{"compound": "cubic antiperovskite Ca3GeO", "space_group": "#221", "method": "r2SCAN meta-GGA", "density [g/cm³]": 3.33, "cohesive energy [eV/atom]": 4.34}
{"compound": "monoclinic LiAgInAlO4", "space_group": "#11", "system": "Cd-for-In substitution (CdIn)", "method": "the study of a defect (r2SCAN, against HSE06's band edges)", "defect's formation energy in mid-gap, under the growth that favours it [eV]": 0.50}